HSE06 on r²SCAN+rVV10 geometries run on Y-substituted polar orthorhombic Hf0.5Zr0.5O2 with Y on 6.25% of cation sites and 1.56% of the O sites vacant to compensate it, Hf15Zr15Y2O63 SQS (one configuration), (111) film strained biaxially by +2%, collective polarization reversal, o-t-o path finished: computed bandgap energy (at the transition state) = 5.2 eV
HSE06 on r²SCAN+rVV10 geometries run on perovskite (CaTiO3)_8 containing 1 substitutional Ge at Ti positions, SG P-1, σij = 0 (remark: not checked against measurements) finished: computed bandgap energy = 4.0 eV
HSE06 on r²SCAN+rVV10 geometries run on o-Hf0.25Zr0.75O2 (Pca2₁, polar) with 4.69% of O sites vacant and uncompensated, 0 GPa, one Zr24Hf8O61 quasirandom supercell, lowest of the unconstrained ferroelectric switching paths found, 32 formula units (remark: the saddle is unconfirmed) finished: computed bandgap energy (at the transition state) = 1.9 eV
HSE06 on r²SCAN+rVV10 geometries run on ZrO2 in the antipolar Pbca structure with a cation-site Ce doping level of 18.8%, fully relaxed, single Zr26Ce6O64 SQS (remark: not checked against measurements) finished: computed bandgap energy (counting any defect levels) = 3.9 eV
DFT (LDA) run on Sn-doped t-HfO2 (P42/nmc, 18.8% Sn on cation sites), fully relaxed, single Hf26Sn6O64 SQS (remark: not checked against measurements; the tetragonal cell is distorted, and is tetragonal only on average) finished: computed bandgap energy (counting any defect levels) = 3.6 eV
DFT-HSE06 run on (Zn, Ti)-codoped w-GaN with Zn on 25% and Ti on 25% of cation sites, fully relaxed, single Ga24Zn12Ti12N48 SQS (remark: this method missed its lab check) finished: computed bandgap energy (counting any defect levels) = 2.5 eV
HSE06 on r²SCAN+rVV10 geometries run on (Zn, V)-codoped w-AlN with Zn on 16.7% and V on 8.33% of cation sites, fully relaxed, one Al36Zn8V4N48 SQS, uniform switching through the layered hexagonal (P6_3/mmc) structure (remark: a structure has almost no gap, so the k-mesh may be too coarse) finished: computed bandgap energy (at the transition state) = 0.5 eV
DD-PBE0 on r²SCAN+rVV10 geometries run on Sr/Ta co-substituted anatase TiO2 with 1 Sr and 2 Ta on the Ti sublattice per 16 f.u., most favorable arrangement found, C2 symmetry, no external stress (remark: not checked against measurements) finished: computed bandgap energy = 3.3 eV
HSE06 on r²SCAN+rVV10 geometries run on P42/nmc-phase ZrO2 whose cation sites are 6.25% Y and whose O sites are 1.56% vacant, the vacancies compensating the dopant, in-plane lattice fixed to the polar phase's (111) plane at -1% biaxial strain, most stable orientation of this phase, one Zr30Y2O63 special quasirandom structure (remark: not checked against measurements) finished: computed bandgap energy (counting any defect levels) = 5.7 eV
HSE06 on r²SCAN+rVV10 geometries run on polar Pca2₁ phase of Hf0.5Zr0.5O2 with 18.8 cat.% Ge, 0 GPa, one Hf13Zr13Ge6O64 quasirandom supercell, lowest of the unconstrained ferroelectric switching paths found, 32 formula units (remark: the polar phase is strongly distorted) finished: computed bandgap energy (at the transition state) = 5.0 eV
HSE06 on r²SCAN+rVV10 geometries run on wurtzite GaN with In on 33.3% of the cation sites, (0001) film at -2% biaxial strain, one quasi-random Ga32In16N48 cell (remark: this method missed its lab check) finished: computed bandgap energy (counting any defect levels) = 2.1 eV
r²SCAN+rVV10 run on Ba-substituted polar orthorhombic Hf0.5Zr0.5O2 with Ba on 3.12% of cation sites and 1.56% of the O sites vacant to compensate it, (111) film, biaxial strain ε = -1%, one quasi-random cation arrangement in a Zr16Hf15BaO63 cell (remark: not checked against measurements) finished: computed bandgap energy (counting any defect levels) = 4.3 eV
DFT (LDA) run on HfO2 + 6.25 at.% Al (cation basis), orthorhombic Pbca, antipolar, with 1.56% of O sites empty to balance the dopant charge, in-plane lattice fixed to the polar phase's (001) plane at -1% biaxial strain, most stable orientation of this phase, one Hf30Al2O63 special quasirandom structure (remark: not checked against measurements) finished: computed bandgap energy (counting any defect levels) = 3.7 eV
HSE06 on r²SCAN+rVV10 geometries run on non-polar orthorhombic (Pbcn) HfO2 with Ce on 6.25% of the cation sites, with the dopants filling adjacent cation planes in turn, normal to the polar phase's b axis, Hf30Ce2O64 cell at its equilibrium lattice parameters (remark: not checked against measurements) finished: computed bandgap energy (counting any defect levels) = 4.3 eV
HSE06 on r²SCAN+rVV10 geometries run on cation-codoped polar orthorhombic Hf0.5Zr0.5O2 containing La (6.25% of cation sites) and Ta (6.25% of cation sites), (001) film, biaxial strain ε = 0%, one quasi-random cation arrangement in a Hf14Zr14La2Ta2O64 cell (remark: not checked against measurements) finished: computed bandgap energy (counting any defect levels) = 5.3 eV
r²SCAN+rVV10 run on 2L ZrSe2 with antiparallel AbC-AcB stacking order, out-of-plane pressure of 1 GPa, stacking labeled bottom to top, anions in uppercase (remark: not checked against measurements) finished: computed bandgap energy = 0.8 eV